DFT results

At the HSE06 level, C12H21ClN2O (space group P-1) shows a calculated band gap of 5.06 eV.